Calculations on cubic LiAl4BO8 (F-43m, No. 216) with r2SCAN meta-GGA yield a volume per atom of 8.2 Å^3/atom. Calculations on orthorhombic Zn4HfN4 (Cmcm, No. 63) with r2SCAN meta-GGA yield a density ρ of 7.45 g/cm3, a decomposition energy (negative if stable) of 70 meV atom⁻¹ and a cohesive energy of the solid of 3.96 eV atom⁻¹.